Simulation summary

* La₄In₃ (R3̄, no. 148): HISS calculated bandgap 0.00 eV
* GeSi8C (R3m): DFT (LDA) DOS near EF (about ±0.2 eV) 0.068 states/eV per atom
* Mg4Sn3 (Immm): DFT-HSE06 formation energy from the elements -0.10 eV atom⁻¹
* V₆AlGa (P4̄m2, no. 115): PET-OMat-S (machine-learned potential) V/N 13.8 A^3/atom
* CsCl-type CoSi (Pm-3m), -1.5% biaxial strain in the (001) plane: r2SCAN-L (remark: doubtful) ΔE vs. the undeformed cell 1.565 meV atom⁻¹
* RePd₅ (Cmmm, no. 65), (001) biaxial strain, ε = +2.4%: r2SCAN+SOC DOS near EF (about ±0.2 eV) 0.845 states/eV per atom, ΔE vs. the undeformed cell 12.95 meV atom⁻¹, average in-plane normal stress (+ tensile, − compressive) 5.495 GPa
* In3AlAs4 (Pm), P1 order with 42% unlike pairs: MACE-MPA-0 (machine-learned potential) formation energy from the elements -0.30 eV atom⁻¹
* Li₃Zn (Fm3̄m, no. 225): DFT-HSE06 calculated bandgap 0.00 eV
* Ta₄CoW₅ (P4/mmm, no. 123): DFT-PBEsol formation energy from the elements 0.00 eV atom⁻¹
* MgAl₂HfO₆ (R3, no. 146): DFT-HSE06 calculated direct gap Eg,dir 7.079 eV
* A15 Nb3Al (Pm-3n): AM05 DOS near EF (about ±0.2 eV) 1.537 states/eV per atom, elastic stiffness c11 264.7 GPa, elastic stiffness c12 124.8 GPa, elastic stiffness c44 -43.32 GPa
* Sr₃Ga₃Ge₂TaO₁₄ (P321, no. 150): DFT-PBEsol isotropic shear modulus μ (Hill approximation) 43.72 GPa, aggregate Young's modulus Y (VRH) 114.2 GPa, elastic stiffness c11 141.8 GPa, elastic stiffness c12 66.39 GPa, elastic stiffness c13 70.89 GPa